Calculated properties

the gas-phase dissociative ionization e⁻ + In(vinyl)3 → In(vinyl)2⁺ + C2H3 + 2 e⁻ by ωB97M-V//ωB97X-D3(BJ) (remark: not checked against measurements) => minimum energy thermochemically required for the reaction at 0 K 9.06 eV
amorphous indium gallium zinc oxide with an atomic ratio of In:Ga:Zn = 3:2:1, In atom (neighbours O at 2.10, 2.16, 2.17 and 2.21 Å; H at 1.81 Å; nearest metal In at 3.26 Å; 1.81 Å from the defect) at an O vacancy holding two H (charge 0; as two H on metals; the missing O was bonded to 2 In, 1 Ga and 1 Zn; nearest metals Zn at 1.9 Å, Ga at 2.1 Å, In at 2.5 Å, In at 3.1 Å and In at 3.6 Å) by HSE06 ΔSCF on r2SCAN geometries (remark: not checked against measurements; a learned potential made the glass) => In 3d core-level binding energy shift relative to the In average in the defect-free film -0.26 eV
SiCl3I* ⟶ SiCl3* + I* at the Si-terminated (011) facet of PtSi (lattice constants b < a < c) by RPBE//rev-vdW-DF2 (remark: the reactant is unbound in this method, so this means little) => activation energy (Ea) relative to the adsorbed reactant state 0.48 eV
O atom elimination from Ru(O)H upon gas-phase electron capture to leave the RuH⁻ anion by CCSD(T)//ωB97X-D3(BJ) (remark: not checked against measurements; some of this molecule's thresholds have a large triples correction) => minimum energy thermochemically required for the reaction at 0 K 4.25 eV
Sb-doped 3C-SiC (F-43m) with 3.12% of the Si sites substituted (1.5×10²¹ cm⁻³), non-SOC calculation, ordered array of neutral impurities, host at its undoped r2SCAN lattice constants by HSE06 on r2SCAN geometries (remark: this method missed its lab check) => rigid-band conductivity effective mass of the pure host at the same free-electron density 0.362 mₑ, unscreened plasma energy of the undoped host in the rigid-band approximation at the same electron concentration 2.40 eV
gas-phase dissociative ionization e⁻ + Ga(OMe) → Ga + OCH3⁺ (rearranged) + 2 e⁻ by CCSD(T)//ωB97X-D3(BJ) (remark: not checked against measurements) => minimum energy thermochemically required for the reaction at 0 K 11.29 eV
SiC (silicon carbide) [P6_3mc], Ga substituting for Si at the (0001) single Shockley-type stacking fault, (3,1) in Zhdanov notation,, 4H polytype, Zhdanov notation read towards the Si face, charge state -1 by HSE06 on r2SCAN geometries (VASP) (remark: not checked against measurements; uncertain by about 0.005 eV from the potential step across the fault) => segregation energy (on the site nearest the fault plane, negative if bound, from the bulk's hexagonal site, from the side of the polar fault on which the guest's energy is lower) 0.017 eV, segregation energy (on the lowest site near the fault, negative if bound, from the bulk's hexagonal site, from the side of the polar fault on which the guest's energy is lower) -0.065 eV
NH on CoSi2(110) with mixed Co/Si termination, simulation cell of 1.21 nm² in the surface plane by r2SCAN+rVV10//rev-vdW-DF2 (remark: not checked against measurements; may be too high, as it was run without spin) => average formation energy per adsorbate at a coverage of 0.8 nm⁻², relative to gas-phase NH3 and H2 -0.73 eV, average formation energy per adsorbate at a coverage of 2.5 nm⁻², relative to gas-phase NH3 and H2 -0.76 eV, average formation energy per adsorbate at a coverage of 4.9 nm⁻², relative to gas-phase NH3 and H2 -0.71 eV
InGaZnO4 (amorphous), Ga atom (bonded to 4 O at 1.83 to 1.88 Å), defect-free, melt-quenched sample 4 by LAK on r2SCAN geometries (remark: such values missed their lab check; a learned potential made the glass) => nuclear quadrupole coupling constant C_Q of ⁷¹Ga 15.6 MHz
bare Cu(111) surface, reaction HfCl4 → HfCl3* + Cl* at a full inhibitor layer of (dimethylamino)dimethyl(octyl)silane (bound by SiMe2(nOct)(NMe2) → SiC12H28N* + ½ H2; 1.3 per nm²), less one molecule per cell,, lateral cell area: 1.48 nm² by r2SCAN+rVV10 => dTS(Hf–Cl), reacting atoms 3.22 Å, dTS(Cl–Cu), reacting atoms 2.38 Å
amorphous MoO3 with 4.1 × 10¹⁴ OH/cm² (model of Mo native oxide), reaction O-H* + Ru(C6H6)(chd) → O-Ru(chd)(C6H6·H)* (Ru(C6H6)(chd) = (benzene)(1,3-cyclohexadiene)ruthenium), 1.46 nm² periodic slab, gas held at 10 Pa by transition-state theory on r2SCAN+rVV10 (remark: this method missed its lab check on sticking probabilities; a lower path may exist; from a constrained structure, not a true saddle; its electronic state is in doubt; one patch of a glass that a learned potential made; the product can fall back, so it assumes a further step that takes 1 s; with estimated vibrations) => lg(r_net / s⁻¹) per site, competing pathways excluded, T = 150 °C -13.8, lg(r_net / s⁻¹) per site, competing pathways excluded, T = 250 °C -8.8, lg(r_net / s⁻¹) per site, competing pathways excluded, T = 350 °C -6.4, lg(r_net / s⁻¹) per site, competing pathways excluded, T = 450 °C -7.2
TiO2 in the rutile structure with Pb on 1 of the Ti sites and 1 O site left vacant in 8 formula units, minimum-energy configuration among those examined, no residual stress, sp. gr. Cm by r2SCAN+rVV10 (remark: not checked against measurements; the rutile cell is partly reconstructed) => fractional contribution of oxygen to the valence band edge 0.69, fractional contribution of lead to the valence band edge 0.23, fractional contribution of titanium to the valence band edge 0.07, Ti weight at the conduction band minimum (CBM) 0.92, O weight at the conduction band minimum (CBM) 0.07